Compound; Space group; System; Functional; Remark; Result
an O vacancy near the interface of amorphous Al2O3 on ZnO(11-20); -; 5.3 Å into the amorphous Al2O3 from interface 1, at a site bonded to 3 Al; HSE; "one site in one model; one charge is only metastable; includes a wider rearrangement of the stack; not converged with the cell's size; a lower structure may be missing; this method missed its lab check"; "Et − Ev (+2/+1), ZnO 4.50 eV; thermodynamic transition level (+2/+1), energy below the conduction band edge of ZnO -1.97 eV; (+2/+1) charge transition level above the VBM of amorphous Al2O3 4.57 eV; (+2/+1) charge transition level below the CBM of amorphous Al2O3 0.86 eV; Et − Ev (+2/0), ZnO 3.58 eV; thermodynamic transition level (+2/0), energy below the conduction band edge of ZnO -1.06 eV"
first intermediate of Si–O bond scission in Si(OSiH3)F2-OSiH3 (SiO2 cluster model) by H3PO4 in water; -; "6 further explicit waters, etchant at 1 mol/L, associative path; at this point: adduct"; B3LYP-D4/C-PCM; -; length of the Si–O bond to the leaving group 1.686 Å
wurtzite GaN; P63mc; F on N's site next to Mg on Ga's site, charge 0, spin 1/2, about C1 symmetry, nucleus: Ga with 4 N at 1.94 to 1.95 Å, 3.15 Å from the atom with the most spin; r2SCAN on HSE06 geometries; "this charge is never the stable one; the isotropic part lacks core polarization; in a test radical the isotropic part was over 25% off the all-electron value"; "isotropic hyperfine parameter a(⁶⁹Ga) 79.6 MHz; ⁶⁹Ga anisotropic hyperfine parameter b (A∥ = a + 2b) 3.32 MHz"
wet chemical oxidation of the Si-Ge bond in SiGe (cluster model SiH2(GeH3)-GeH3) by aqueous H2O2; -; 4 further explicit waters, etchant at 1 mol/L, one-step oxidation; ωB97M-V/SMD//B3LYP-D4; this method missed its lab check; "electronic energy change on forming the reactant complex from the isolated reactants -23.5 kJ/mol; electronic energy of the transition state relative to the separated reactants (Si-O forms, Ge-O forms, Si-Ge breaks, O-O breaks and 4 H transfers) 80.8 kJ/mol; ΔE_elec of the product complex vs. separated reactants -453.7 kJ/mol"
reaction 6 [AlH(CH3)2]2(g) + 1/2 [ScBr3]2(g) → Al3Sc(s) + 6 Al(CH3)3(g) + 3 Al(CH3)2Br(g) + 6 H2(g); -; -; RPBE//rev-vdW-DF2; this method missed its lab check, putting depositions too far uphill; "electronic energy change of the reaction, ΔE 3.18 eV; reaction free energy ΔG(T = 200 °C, pi = 1 bar for each gas) -3.00 eV; reaction free energy ΔG(T = 300 °C, pi = 1 bar for each gas) -4.18 eV; reaction free energy ΔG(T = 400 °C, pi = 1 bar for each gas) -5.36 eV"
OsSi; Pm-3m; free-standing 0.42 nm thick (110) film, 2 atomic layers, 300 K, current along [001]; PBEsol + non-self-consistent spin-orbit coupling on rescaled r2SCAN geometries; not checked against measurements; "ballistic conductance per unit width G/W 4.32 G₀/nm; Sharvin conductance per unit area 0.805 ×10¹⁵ S/m²; ballistic conductance per area normalized to the bulk value 2.27; relative conductivity σ/σ_bulk (constant-τ approximation, same τ for both) 0.908"
gas-phase abstraction Ru(acac)3 + H → Ru(CH3C(O)CHC(CH2)O)(acac)2 + H2; -; acac: acetylacetonate; ωB97X-D3(BJ); -; "change in entropy from reactants to products at 298 K and 1 bar 15.0 J/(mol K); ZPE correction to ΔH_rxn -8.6 kJ/mol"
bare wurtzite ZnO(10-10); -; "etch step *ZnBr + *O + HBr(g) → *ZnBr-Br + *O-H, where Br is shared with Zn (HBr splitting its H-Br bond; once the site has reacted with 1 HBr), 1.34 nm² cell"; r2SCAN+rVV10; not checked against measurements; reaction energy from separated reactants to product -2.22 eV
sublimation 1/2 Sr2(iPr-guan)4(s) → SrC18H40N6(g); -; molecular crystal, space group P-1, 2 formula units per primitive cell; r2SCAN-D4//rev-vdW-DF2; the same calculation in rev-vdW-DF2 missed its lab check on differences between like compounds; "sublimation energy excluding zero-point and thermal contributions 192.5 kJ/mol; molar enthalpy of sublimation at T = 298 K, taken as the electronic sublimation energy minus 2RT 187.6 kJ/mol"
amorphous oxide of In and Ga in the atomic ratio 1:5; -; O atom (bonded to 3 Ga at 1.87 to 2.00 Å), defect-free, quenched sample 7; HSE06 on r2SCAN geometries; "such values missed their lab check; a learned potential made the glass"; ¹⁷O QCC (C_Q) 3.50 MHz
reaction Ti(C6H6)2(g) + 3/2 SiH3Cl(g) → TiSi(s) + 2 C6H6(g) + 1/2 SiHCl3(g) + 2 H2(g); -; -; r2SCAN+rVV10//rev-vdW-DF2; this method missed its lab check, putting depositions too far uphill; "electronic energy change of the reaction, ΔE -1.69 eV; reaction free energy ΔG(T = 200 °C, pi = 1 bar for each gas) -2.77 eV; reaction free energy ΔG(T = 300 °C, pi = 1 bar for each gas) -2.99 eV; reaction free energy ΔG(T = 400 °C, pi = 1 bar for each gas) -3.20 eV"
bare Cu(100); -; "surface Cu atom (bonded to 8 Cu, and to Si of the adsorbate; level with the adsorbate-free surface's top heavy atom) beside reacted SiH3(NiPr2) (split into C6H16NSi (on Cu) and H (on Cu)), coverage 0.99 per nm²"; r2SCAN ΔSCF on r2SCAN+rVV10 geometries; "its lab check passed, but had no case like this; other products may be lower"; "Cu 2p3/2 core-level binding energy relative to EF (calibrated against one experimental peak) 932.82 eV; Cu 2p3/2 CLS relative to the substrate component 0.02 eV; Cu 2p3/2 core-level shift excluding final-state screening, relative to the same line of the substrate -0.09 eV; relaxation contribution to the Cu 2p3/2 chemical shift with respect to the substrate peak 0.11 eV"
O vacancy near the interface of a HfO2 and SiO2 bilayer on Si(110), HfO2 outermost; -; 1.5 Å into the amorphous HfO2 from interface 2, the first interface of SiO2 with HfO2, total charge +1, reaction: H in the O vacancy → the vacancy + H on a nearby anion; r2SCAN + harmonic transition-state theory; "one path at one site in one model; only H's modes are counted; no tunnelling; not checked against measurements"; "kf,H/kf,D at 125 °C 1.9; kf,H/kf,D at 400 °C 1.6; deuterium kinetic isotope effect (kH/kD) for the backward reaction at 125 °C 3.7; deuterium kinetic isotope effect (kH/kD) for the backward reaction at 400 °C 2.3"
uncovered (110) face of tungsten; -; band of the Mo-Cl stretch of Cl bonded to Mo (one mode per cell) at the reacting site after the step MoO2Cl2 → MoO2Cl* + Cl*, 1.1 nm² cell; r2SCAN+rVV10; the product may have lower forms; "bond length averaged over the stretching bonds 2.292 Å; axial component of the bond's Cartesian interatomic force constant 11.7 eV/Å²"
oxygen vacancy (V_O) close to the interface of indium-terminated InAs(001) with Al2O3; -; 4.5 Å into the amorphous Al2O3 from interface 2, the lower cation-terminated (001) face of InAs against Al2O3, at a site bonded to 3 Al; HSE; "one site in one model; one charge is only metastable; includes a wider rearrangement of the stack; a nearby site is lower; a lower state of another sort isn't counted; a lower structure may be missing; this method missed its lab check"; "Et − Ev (+2/+1), InAs 2.81 eV; thermodynamic transition level (+2/+1), energy below the conduction band edge of InAs -2.56 eV; (+2/+1) charge transition level above the VBM of amorphous Al2O3 4.84 eV; (+2/+1) charge transition level below the CBM of amorphous Al2O3 0.60 eV; Et − Ev (+2/0), InAs 1.58 eV; thermodynamic transition level (+2/0), energy below the conduction band edge of InAs -1.34 eV"
a parallel bilayer of GaSe midway between AbbA BccB and AbbA CaaC stacking; -; at +4% biaxial strain, sites lettered from the bottom, anions in capitals; rev-vdW-DF2; "not checked against measurements; sensitive to the choice of valence shells"; "relative energy with respect to AbbA BccB stacking 18.45 meV per unit cell; spacing of the atomic planes bounding the van der Waals gap 3.262 Å"
O2 interstitial in amorphous Ga-Zn oxide with a cation ratio of Ga:Zn = 2:1; -; at a site beside a void where it rests at charge 0 as a triplet O2 molecule, with O bonded to no metal, and O bonded to no metal; r²SCAN; "a learned potential made the glass; not checked against measurements, and a related check on crystals missed; one site in one model"; defect correlation energy U_eff -0.29 eV
SiI3N(CH3)2* → N(CH3)2* + SiI3* on hex. MoSi2(10-11) (Si-term.); -; -; optB88-vdW//rev-vdW-DF2; the same calculation in rev-vdW-DF2 missed its lab check; "energy barrier for the surface reaction from the adsorbed initial state 1.23 eV; transition-state energy relative to the gas-phase reactant 0.22 eV"
wurtzite AlN; -; complex formed by Al-site Be and Al-site Ti, charge +1, spin 1/2, about Cs symmetry, nucleus: Al with 4 N at 1.89 to 1.90 Å, 2.84 Å from the atom with the most spin; DD-PBE0 on HSE06 geometries; the isotropic part lacks core polarization; "isotropic hyperfine parameter a for ²⁷Al 6.92 MHz; ²⁷Al anisotropic hyperfine constant b (A∥ = a + 2b) 0.41 MHz"
N2O(ads) → NO(ads) + N(ads) on Ru(0001) with 2.9 nm⁻² of preadsorbed trimethylenemethane; -; 1.02 nm² cell, tmm: trimethylenemethane; optB88-vdW//rev-vdW-DF2; the same calculation in rev-vdW-DF2 missed its lab check on clean surfaces' barriers; "energy barrier for the surface reaction from the adsorbed initial state 0.19 eV; ETS − E(separately adsorbed products) 2.19 eV; transition-state energy relative to the gas-phase reactant -0.86 eV; ΔEa,app (covered − clean), with gas-phase reference states 0.29 eV"
(2×1)-reconstructed Si(100) surface with each dimer atom capped by a single H; -; etch step (*Si)2(*SiH)Si(OH) + H2O2(g) → (*Si)(*SiH)Si(OH)2 + *Si(OH) (H2O2 breaking the Si-Si back bond), 1.18 nm² cell; HSE06-D3(BJ)//r2SCAN+rVV10; its k-points omit Γ, so the gap may be too wide; "computed gap between the highest occupied and lowest unoccupied levels of the thin slab before reaction, including surface states 2.09 eV; highest occupied level of the slab relative to the vacuum level before reaction -5.39 eV; lowest unoccupied level of the slab relative to the vacuum level before reaction -3.30 eV; computed thin-slab band gap including surface states after the reaction step and removal of any gaseous product 2.29 eV; vacuum-referenced energy of the slab's highest occupied state after reaction and desorption of any volatile product -5.41 eV; E_LUMO of the reacted slab (E_vac = 0, any gas product removed) -3.12 eV"
rhombohedral Bi2Te3; R-3m; interstitial Si; r2SCAN+rVV10; -; "Q_Bader(Si), q = +4 0.91 e; Q_Bader(Si), q = +2 0.56 e"
4H-SiC; P63mc; Be on C's site, 4H polytype, charge +3, spin 1/2, on the quasi-cubic site of C, about C1 symmetry, nucleus: Si with 3 C at 1.82 to 1.89 Å and 1 Be at 2.24 Å, 3.4 Å from the atom with the most spin; DD-PBE0 on HSE06 geometries; the isotropic part lacks core polarization; "²⁹Si isotropic hyperfine coupling constant -102 MHz; ²⁹Si anisotropic HFCC A_aniso (A∥ = A_iso + 2A_aniso) -24.8 MHz"
Al7BN8; Cm; Al-site Ta, an ordered alloy, on the 4b site with 4 N neighbours at a mean 1.90 Å; HSE; -; "nearest-neighbour Ta–N distance, charge state -2 2.02 Å; tantalum displacement from the lattice site in the -2 charge state 0.20 Å"
amorphous oxide of Ga and Zn in the atomic ratio 1:1; -; "O atom (bonded to 1 Ga and 3 Zn; 3.85 Å from the defect) at an O vacancy with one H 2.2 Å away (charge -1; as H on metal; the missing O was bonded to 1 Ga and 3 Zn; the metals nearest to the vacant site are Ga at 1.5 Å, Zn at 1.7 Å, Zn at 1.8 Å, Zn at 2.0 Å and Ga at 3.3 Å)"; r²SCAN; "such values missed their lab check; a learned potential made the glass; metals trap two of the electrons"; "¹⁷O QCC (C_Q) -3.11 MHz; EFG asymmetry parameter η 0.50"
Mo at the Σ5 (001) twist grain boundary in fcc Ir; -; substituting for Ir, 2.71 solute atoms per nm²; r2SCAN + Landauer transport; "this method missed its lab check on pure metals' clean boundaries; may not be converged"; "increase in resistance-area product over the clean boundary 0.122 fΩ m²; RA product 0.726 fΩ m²; average probability of electron reflection 59.5 %; area-normalised Landauer conductance, G/A 0.8201 ×10¹⁵ S/m²"
Pd2Al3; P-3m1; free-standing 1.48 nm thick (11-20) film, 7 atomic layers, 300 K, current along [0001]; PBEsol + non-self-consistent spin-orbit coupling on rescaled r2SCAN geometries; not checked against measurements; "ballistic conductance per unit width at E − EF = -0.2 eV 9.92 G₀/nm; ballistic conductance per unit width at E − EF = -0.1 eV 9.85 G₀/nm; ballistic conductance per unit width at E − EF = +0.1 eV 9.42 G₀/nm; ballistic conductance per unit width at E − EF = +0.2 eV 9.16 G₀/nm"
inward diffusion of N at the Mo(111) surface; -; the most weakly bound atom of an adsorbed layer of 9.7 N atoms/nm² (5 per cell), with the others left on the surface, from its most stable site on the surface to that up to 2.15 Å deep; rev-vdW-DF2; "not checked against measurements; the layer reconstructs the surface, and other reconstructions may be lower; a whole plane shifted sideways, so it may depend on the slab's size; rough, as the saddle is mainly a motion of other atoms; the saddle leads to a state with another adatom moved"; "ZPE correction to the activation energy -0.02 eV; frequency prefactor evaluated at 300 °C 5.9e+12 s⁻¹"
amorphous 5:1:3 indium-gallium-zinc oxide; -; "O atom (bonded to 2 In and 2 Zn; to 2 In and 1 Zn without the defect; 3.69 Å from the defect) at interstitial H (charge -1; as a hydroxyl; nearest metals Zn at 2.4 Å, Zn at 2.5 Å, In at 2.7 Å, In at 3.0 Å and Zn at 3.1 Å)"; HSE06 on r2SCAN geometries; "such values missed their lab check; a learned potential made the glass; it may ionize in a larger cell; metals trap two of the electrons, and in HSE06 such forms are almost never as stable as charge +1"; ¹⁷O QCC (C_Q) 1.93 MHz
amorphous InGaZnO4 with a surface OH density of 6.9 nm⁻²; -; "band of the bend of OH bonded to Ga and In (the higher in wavenumber of 2 such; one mode per cell) at the reacting site before the step O-AlCl2* + H2O → O-AlCl(OH)* + HCl (earlier: AlCl3 monomer binds at O-H and loses Cl as HCl), 1.2 nm² cell"; rev-vdW-DF2; "not checked against measurements; one small patch, and a learned potential made the glass"; IR band intensity per simulation cell (electric field along the surface normal) 3.3 km/mol
entrance-channel complex of the gas-phase AlH(CH3)Cl + AlH3 → AlH2Cl + AlH2(CH3) exchange reaction; -; singlet; ωB97X-D3(BJ); -; "Al-C bond distance (bond that forms during the reaction) 3.94 Å; Al-C Mayer bond order (bond formed by the reaction) 0.00"
ferroelectric Pca2_1 HfO2(001) film sandwiched between Ti-terminated TiN(111) electrodes under short-circuit conditions; -; 8 cation planes thick, rock-salt TiN strained to fit the film, abrupt single-domain model, polarization counted from cubic fluorite, with 1/2 O removed and 1/2 N added for each outermost cation at its top interface, polarized toward the top interface, at the interface that the polarization points toward; r2SCAN+rVV10; "not checked against measurements; the film reconstructed here"; "2D density of Hf(film)···Ti(electrode) close contacts 26.7 per nm²; smallest interatomic separation between film-side Hf and electrode-side Ti 2.85 Å; average Hf(film)–Ti(electrode) contact distance 3.25 Å"